Calculated properties

DFT-r2SCAN gives the point defect Br_i in NiSi (No. 62) (Br on the Si site with the host atom pushed off it, p(Br2) = 1 bar, assuming no compound formation) (remark: not checked against measurements; the small cell strains the interstitial, raising its energy) a log₁₀ solubility of Br (Br/host atomic ratio) at 100 °C of -79.3, a log₁₀ solubility of Br (Br/host atomic ratio) at 400 °C of -46.1 and a log₁₀ solubility of Br (Br/host atomic ratio) at 800 °C of -30.6.

DFT-r2SCAN predicts that the polar Pca2₁ phase of Hf0.5Zr0.5O2 with 6.25 cat.% Na and compensating vacancies on 4.69% of O sites (unstressed, disorder represented by a single Hf15Zr15Na2O61 quasirandom cell) (remark: linear only in small fields) has a mean strain-clamped static permittivity, electronic plus ionic of 27.0, a static dielectric constant along the long a axis at fixed strain of 21.7, a clamped static relative permittivity along b of 24.5 and a static dielectric constant along the polar c axis at fixed strain of 34.8.

BEEF-vdW on rescaled rev-vdW-DF2 geometries gives inward diffusion of O at the Sc-terminated ScSi(010) surface (axes c < a < b, 1.7 O atoms/nm², from its most stable site up to 2.15 Å deep to that 2.15 to 4.3 Å deep) (remark: not checked against measurements; run without spin, though it may be magnetic) an overall energy barrier without zero-point correction of 0.33 eV.

G0W0@ωB97X-D3(BJ)//ωB97X-D3(BJ) predicts that gaseous BCl3(NHMe2) (name: trichloro(dimethylamine)boron) (remark: not checked against measurements) has an ionization energy of occupied level 14, counted from the highest, degenerate levels grouped of 23.0 eV, an ionization energy of occupied level 15, counted from the highest, degenerate levels grouped of 24.3 eV, an ionization energy of occupied level 16, counted from the highest, degenerate levels grouped of 24.4 eV, an ionization energy of occupied level 17, counted from the highest, degenerate levels grouped of 24.4 eV, an ionization energy of occupied level 18, counted from the highest, degenerate levels grouped of 25.5 eV and an ionization energy of occupied level 19, counted from the highest, degenerate levels grouped of 30.9 eV.

harmonic transition-state theory on rev-vdW-DF2 predicts that the elementary step MoF6* → MoF5* + F* on tetragonal MoSi2(112) (Si termination) with N(CH3)2 pre-adsorbed at 3.2 per nm² (periodic surface cell of 1.24 square nanometres) (remark: this method missed its lab check on clean surfaces' barriers; the saddle is mainly another motion than the bond's breaking; may be too fast, as any rise to the separated fragments isn't counted) has a log10 of the forward rate constant in s⁻¹ at 200 °C of 7.0, a log10 of the forward rate constant in s⁻¹ at 300 °C of 7.9 and a log10 of the forward rate constant in s⁻¹ at 400 °C of 8.6.

RPBE gives Y diffusion along the Σ11 (113)[1-10] symmetric tilt grain boundary in fcc Rh (remark: the same calculation in r2SCAN missed its lab check) an energy of Y in the substitutional position above its ground-state configuration there of 0.09 eV and an energy of the Y_Rh–v_Rh pair above the most favourable Y configuration there of 0.00 eV.

DFT-r2SCAN gives the point defect N_O in HfO2 (No. 29) (3-fold Hf-coordinated O site, mean distance 2.10 Å, total magnetic moment 1 μB for q = +4 and 0 μB for q = +3) (remark: it has rearranged away from the named sites; one charge is never the lowest (negative U); such barriers missed their lab check, and real ones can be far lower) a classical barrier for hole capture at charge state +3 (configuration-coordinate diagram) of 0.21 eV.

ωB97X-D3(BJ) predicts that Ta(CH3O)5 + Si2H6 → Ta(CH3O)4(SiH3) + SiH3OCH3 (silylation, gas phase) has an activation entropy ΔS‡ at 298 K and 1 bar for the singlet pathway from isolated reactants of -193.7 J/(mol K) and a ΔZPVE from the separated reactants to the singlet TS of 8.7 kJ/mol.

LAK on r2SCAN geometries predicts that an O atom (neighbours Zn at 1.88 Å (which has 4 O), Zn at 1.93 Å (4 O), Zn at 2.11 Å (4 O), In at 2.13 Å (3 O); 2.5 Å from the defect) at an O vacancy (charge 0; the missing O was bonded to 2 In and 2 Zn; nearest metals In at 1.9 Å, In at 1.9 Å, Zn at 2.2 Å, Zn at 2.3 Å and Ga at 3.4 Å) in a-InGaZnO4 model prepared by cooling at 3 K/ps (remark: such values missed their lab check; a learned potential made the glass; the sign means little, as η is near 1) has a ¹⁷O quadrupolar coupling constant C_Q of 3.37 MHz and a quadrupolar asymmetry of 0.89.

LDA on r2SCAN+rVV10 geometries predicts that a free-standing Hf0.5Zr0.5O2 slab (parent phase: antipolar orthorhombic Pbca, orientation: (210), cation layers: 8) (cations ordered in alternating Hf and Zr planes, 3 H2O added to each face of the 73 Å² surface cell, Miller indices for a 10.0 × 5.2 × 5.1 Å cell) (remark: not checked against measurements) has an energy with respect to the bulk monoclinic (P21/c) phase and isolated H2O at 0 K of 155.9 meV per cation and a parent-crystal ΔE vs. bulk monoclinic (P21/c) of 27.2 meV per cation.

DFT-r2SCAN predicts that an O atom (bonded to 1 In and 2 Zn; 3.40 Å from the defect) at an O vacancy (charge +2; the missing O was bonded to 2 In and 1 Ga; nearest metals Ga at 2.0 Å, In at 2.2 Å, In at 2.5 Å, Ga at 3.3 Å and Zn at 3.6 Å) in a-In–Ga–Zn–O with cation ratio In:Ga:Zn = 2:1:2 (remark: such values missed their lab check; a learned potential made the glass; includes a lasting rearrangement of the glass; the sign means little, as η is near 1) has a ¹⁷O quadrupolar coupling constant C_Q of -1.40 MHz and a quadrupolar asymmetry of 0.99.

harmonic transition-state theory on r2SCAN+rVV10//rev-vdW-DF2 predicts that *N2H4 → *NH2NH + *H on CO*-precovered Mo(110), 7.1 CO* nm⁻² (periodic surface cell of 1.12 square nanometres) (remark: the same calculation in rev-vdW-DF2 missed its lab check on clean surfaces' barriers) has a log10 of the forward rate constant in s⁻¹ at 200 °C of 2.6, a log10 of the forward rate constant in s⁻¹ at 300 °C of 4.5, a log10 of the forward rate constant in s⁻¹ at 400 °C of 5.8 and a log10 kb (s⁻¹ per site, unit coverages) at 300 °C of -2.7.

DFT-r2SCAN gives the point defect Au_Bi in Aurivillius-phase Bi2O9SrTa2 (No. 36) (remark: the spin is unsure) a number of unpaired electrons in the +3 charge state of 1, a number of unpaired electrons in the 0 charge state of 0.0, a number of unpaired electrons in the -2 charge state of 0.0 and a local magnetic moment on the Au atom in charge state +3, within its PAW sphere of 0.05 μ_B.

DFT-r2SCAN gives an In atom (bonded to 6 O; 3.99 Å from the defect) at an O vacancy (charge 0; the missing O was bonded to 1 Ga and 3 Zn; nearest metals Ga at 1.6 Å, Zn at 1.7 Å, Zn at 1.9 Å, Zn at 2.4 Å and Zn at 3.4 Å) in a-In–Ga–Zn–O with cation ratio In:Ga:Zn = 2:1:3 (remark: not checked against measurements; a learned potential made the glass; with the core hole its sign may differ) an In 1s BE shift (initial state only) vs. mean In BE of the defect-free film of 0.19 eV and an initial-state contribution to the In 1s binding energy shift, referenced to the same atom with no defect present of -0.01 eV.

r2SCAN on r2SCAN+rVV10 geometries predicts that the reaction Si-O + CH3OH → Si-OCH3 + H-O of one molecule with one Si-O bond in porous organosilicate glass (SiCOH) with two methyl groups to three Si (modelled as Si27C18O45H54) (at one 1.64 Å bond picked for a low transition state, with the attacked Si bonded to 3 O and 1 C, and the leaving O to 2 Si at an angle of 128° to the bond) (remark: barely checked against measurements; the glass is a bond-switching model; probably about 0.2 eV too low, to judge by coupled cluster on molecules) has a saddle-point energy (isolated molecule + pristine glass taken as zero) of 1.10 eV and an activation energy relative to the molecule's lowest-energy state next to the bond of 1.35 eV.

DFT-HSE06 predicts that Mg on In's site next to N on O's site in bixbyite In2O3 (Ia-3) (charge +1, spin 1/2, on the In site with 6 O at a mean 2.19 Å, about C1 symmetry, nucleus: O with 1 N at 1.37 Å and 1 Mg at 2.12 Å, 1.37 Å from the atom with the most spin) has a ¹⁷O principal hyperfine coupling constant (smallest in magnitude) of 15.0 MHz, a ¹⁷O A-tensor eigenvalue of intermediate magnitude of 18.7 MHz, an oxygen-17 hyperfine interaction tensor eigenvalue farthest from zero of -109 MHz and a core correction A1c to the ¹⁷O Fermi-contact hyperfine coupling of 34.2 MHz.

DFT-r2SCAN gives decohesion at a (100) layer of manganese atoms substituting for copper in Cu (No. 225) (Mn at the cleaved surface after relaxation, Mn areal density 3.92 nm⁻², i.e. 1 per 4 in-plane primitive cells, uncharged cell, interlayer spacing 1.79 Å at the cut) a work function Φ (of the face with Mn) of 4.30 eV.

DFT-r2SCAN predicts that an O atom (bonded to 2 Ga and 1 Zn; 2.56 Å from the defect) at an O vacancy with one H 2.8 Å away (charge -1; as H on metal; the missing O was bonded to 2 Ga and 1 Zn; the metals nearest to the vacant site are Ga at 1.5 Å, Ga at 1.5 Å, Zn at 2.6 Å, Ga at 3.5 Å and Zn at 3.5 Å) in a-GaZnO (Ga:Zn = 2:1) (remark: such values missed their lab check; a learned potential made the glass; metals trap two of the electrons) has a ¹⁷O quadrupolar coupling constant C_Q of 5.03 MHz and a quadrupolar asymmetry of 0.17.

r2SCAN with semicore states gives an In atom (bonded to 5 O at 2.06 to 2.23 Å) in a-InGaO (In:Ga = 3:1) (defect-free, melt-quenched sample 6) (remark: such values missed their lab check, which had only other elements; a learned potential made the glass) a ¹¹⁵In C_Q of -273 MHz.

LAK ΔSCF on r2SCAN geometries predicts that an O atom (neighbours Zn at 2.05 Å (which has 4 O), Zn at 2.07 Å (4 O), Zn at 2.07 Å (5 O), In at 2.16 Å (5 O)) in amorphous In-Zn oxide (In:Zn = 1:2) (defect-free, quenched sample 6) (remark: not checked against measurements; a learned potential made the glass) has a core-electron binding energy shift ΔCEBE of O 1s from the O mean in the defect-free film of -0.26 eV.

optB88-vdW//rev-vdW-DF2 predicts that the elementary step CH3C(C)CH* → CH2C(C)CH* + H* on the Al/Cu-terminated θ-CuAl2(101) surface (remark: the same calculation in rev-vdW-DF2 missed its lab check) has an energy barrier for the surface reaction from the adsorbed initial state of 1.48 eV.

DFT-r2SCAN gives Ga on Ta's site in amorphous Ni50Ta50 (mean over sites) (remark: this method missed its lab check; a learned potential made the glass; only 2 sites gave a value; sites were chosen for an easy hop of the host's atom) an excess activation energy of vacancy-mediated hopping over Ta's own (hop barrier difference less vacancy binding) of 0.15 eV.

DFT-HSE06 gives the V_O–Y_La pair in hexagonal La2O3 (No. 164) (charge -1, spin 1/2, on the O site with 6 La at a mean 2.73 Å, about C1 symmetry, nucleus: La with 7 O at 2.35 to 2.83 Å, 3.84 Å from the atom with the most spin) (remark: this charge is never the stable one; the defect's images may have set the spin's place; the isotropic part lacks core polarization) an isotropic hyperfine constant a_iso of ¹³⁹La of -10.5 MHz and an anisotropic HF constant b of ¹³⁹La (defined by A∥ = a + 2b) of 3.76 MHz.

DFT-HSE06 predicts that a Ge vacancy near the interface of HfO2/SiO2 on Si0.75Ge0.25(001) pseudomorphically strained to Si (Si0.75Ge0.25 side of interface 4 (lower (001) face, against SiO2), 3.1 Å deep, coordinated by 2 Ge + 2 Si) (remark: one site in one model) has a net spin moment of the cell at charge -1 of 1 μ_B, a smallest Si-Ge spacing across the vacancy for defect charge -1 of 2.65 angstrom and a Hirshfeld spin moment of the Ge atom carrying the most spin, charge state -1 of 0.36 μ_B.

DFT-r2SCAN predicts that BP (F-43m) with C on 3.12% of the P sites (1.3×10²¹ cm⁻³) (periodic array of neutral dopants, at the undoped r2SCAN lattice, no spin-orbit coupling) (remark: the same calculation in HSE06 missed its lab check) has a theoretical energy gap change of the dopant-free host with an equal number of holes in a homogeneous neutralizing background of 0.020 eV, a hole optical mass in the jellium-doped pure host at equal carrier density of 0.417 m_e and an unscreened free-carrier plasma energy of the dopant-free host under p-type jellium doping to the same carrier concentration of 2.11 eV.

LDA + Kubo-Greenwood on PBEsol geometries predicts that the amorphous phase of Ta45Al30N25 (quenched from the melt, no thermal motion) (remark: the same calculation in r2SCAN missed its lab check on glasses; a learned potential made the glass) has a residual electrical resistivity of 216 μΩ·cm.

r2SCAN+rVV10 predicts that polar orthorhombic (Pca21) HfO2 with La on 6.25% of the cation sites and V on 6.25% of the cation sites (stress-free, one quasi-random Hf28La2V2O64 cell) (remark: linear only in small fields) has a mean strain-clamped static permittivity, electronic plus ionic of 29.6, a static dielectric constant along the long a axis at fixed strain of 28.4, a clamped static relative permittivity along b of 27.9 and a static dielectric constant along the polar c axis at fixed strain of 32.4.

DFT-r2SCAN gives the B_Ga–As_N pair in GaN (charge +4, C1 symmetry, local vibrational mode: the 2nd highest of 5 found about its light atoms) (remark: further local modes may be missing) a fraction of the mode's kinetic energy localized on the defect's B atom of 0.65, a fractional contribution to the kinetic energy of the mode from one nitrogen atom located 1.47 Å from the defect boron of 0.21, a fractional contribution to the kinetic energy of the mode from one nitrogen atom located 1.44 Å from the defect boron of 0.10 and an angle of the mode eigenvector to the crystallographic c axis at the defect's boron atom of 39 deg.

DD-r2SCAN predicts that the point defect P_O in OZn (total magnetic moment 1 μB for q = +2 and 0 μB for q = +1) (remark: one charge is never the lowest (negative U); such values missed their lab check) has a 0 K emission peak width (FWHM) for capture of a CBM electron by the +2 charge state of 0.36 eV and a luminescence band width at 0 K for capture of a hole by the defect with charge +1 of 0.35 eV.

DFT-r2SCAN predicts that O interstitial near the HfSiO4–Si(001) interface (0.5 Å into the Si from interface 2, the lower (001) face of Si against HfSiO4, bonded to 3 Si at charge +2, bonded to 2 Si at charge -2, Fermi level at the VBM of Si, against O2 molecules) (remark: one site in one model; its rebonding leaves an atom further out short of a bond; not checked against measurements) has a defect formation energy in charge state -1 of -0.65 eV and a defect formation energy in charge state -2 of 0.11 eV.

ωB97M-V//ωB97X-D3(BJ) gives the gas-phase abstraction Ir(EtCp)(CO)2 + Cl → Ir(cyclo[C(CH2CH2)CHCHCHCH])(CO)2 + HCl an Eckart tunneling correction factor for the highest transition state at 100 °C of 1, an Eckart tunneling correction factor for the highest transition state at 200 °C of 1, an Eckart tunneling correction factor for the highest transition state at 300 °C of 1 and an Eckart tunneling correction factor for the highest transition state at 400 °C of 1.

PBEsol ΔSCF on r2SCAN+rVV10 geometries predicts that an O atom (in C4H10AlO; bonded to C and Al, and to Ir of the surface) of the adsorbed product of the step AlMe2(OiPr) → AlMe(OiPr)* + Me* on bare Ir(111) (coverage 0.98 per nm²) (remark: its lab check passed, but had no case like this; the product may have lower forms) has a BE(O 1s) relative to the Fermi edge with single-line experimental calibration of 531.12 eV.